DFT results

Compound & Symmetry & Case & Theory & Remark & Result \\
\hline
Ca₂Al₂Se₅ & P3̄m1 & neutral vacant selenium site (VSe) (6-fold site), 36-atom cell & rev-vdW-DF2 & doubtful & total magnetization of the cell 0.357 μB; maximum atom-resolved spin moment 0.008 μB \\
LiH₃N₃C₃O₃Cl & R3m & sulfur atom occupying a chlorine lattice site (SCl), 1 in 4 & TASK & - & total magnetization of the cell 1.001 μB; maximum atom-resolved spin moment 0.547 μB \\
Mg₂ScNbO₆ & R3 & tin atom occupying a niobium lattice site (SnNb), 1 in 4 & HSE06 & - & total magnetization of the cell 1 μB \\
Na₃CrH₆ & R3̄ & zinc atom occupying a chromium lattice site (ZnCr), 1 in 7 & r2SCAN & - & total magnetization of the cell 19 μB; maximum atom-resolved spin moment 2.287 μB \\
In₂Ga₂Al₃N₇ & Cm & magnesium atom occupying an aluminum lattice site (MgAl) (site 3 of 3), 1 in 6 & PBEsol & doubtful: the moment doesn't fit the electron count, so bands are partly filled on this k-mesh & total magnetization of the cell 0.592 μB; maximum atom-resolved spin moment 0.091 μB \\
B3 BeTe & - & germanium atom occupying a tellurium lattice site (GeTe), 1 in 27 & LDA & doubtful: the moment doesn't fit the electron count, so bands are partly filled on this k-mesh & total magnetization of the cell 1.261 μB; maximum atom-resolved spin moment 0.272 μB \\
Eu₃B₂O₆ & R3̄c & silicon atom occupying a boron lattice site (SiB), 1 in 8 & r2SCAN & - & total magnetization of the cell 83 μB; maximum atom-resolved spin moment 6.765 μB \\
GaAlBP₃ & P3m1 & neutral vacant phosphorus site (VP) (site 1 of 6), 48-atom cell & r²SCAN+D3(BJ)-ATM & - & total magnetization of the cell 0.999 μB; maximum atom-resolved spin moment 0.374 μB \\
cubic ZrV₂O₇ & Pa3̄ & tungsten atom occupying a vanadium lattice site (W_V), 1 in 8 & PBEsol & doubtful & total magnetization of the cell 0.251 μB; maximum atom-resolved spin moment 0.115 μB \\
Bi₄V₂O₁₁ & P1̄ & zirconium atom occupying a bismuth lattice site (Zr_Bi) (site 2 of 2), 1 in 8 & r2SCAN & - & total magnetization of the cell 1 μB; maximum atom-resolved spin moment 0.633 μB \\
SrCa₂CuF₈ & P1̄ & neutral hydrogen interstitial defect (Hᵢ), 36-atom cell & MS0 & - & total magnetization of the cell 2 μB; maximum atom-resolved spin moment 0.651 μB \\
Fe₆Si & R3̄m & - & PBEsol & - & total magnetization of the cell 46.54 μB; maximum atom-resolved spin moment 2.303 μB \\
In₂PAs & P3m1 & neutral vacant arsenic site (VAs), 36-atom cell & BLYP & doubtful & total magnetization of the cell 0.001 μB; maximum atom-resolved spin moment 0.000 μB \\
wurtzite ZnS & P6₃mc & antimony atom occupying a zinc lattice site (SbZn), 25% Sb & LDA & doubtful & total magnetization of the cell 0.264 μB; maximum atom-resolved spin moment 0.155 μB \\
TlMnAsI₆ & P312 & neutral arsenic on the iodine site (AsI), 27-atom cell & vdW-DF2 & - & total magnetization of the cell 13 μB; maximum atom-resolved spin moment 4.230 μB \\
Ba3NiO4 & R-3c & Cu substituting for Ni, 1 in 4 & BLYP & - & total magnetization of the cell 7 μB; maximum atom-resolved spin moment 1.284 μB \\